Simulation summary

We ran RPBE on Rh solute atom at the Σ9 (114) symmetric tilt grain boundary about the [1-10] axis in body-centred cubic Mo (solute concentration at the boundary of 1 atom/0.84 nm²) (remark: only its sign in r2SCAN was checked against measurements) and found that its effect of solute on work of separation, per solute atom, Rice-Wang (positive = cohesion-enhancing, negative = embrittling), ground-state solute site on either fracture surface is -0.25 eV.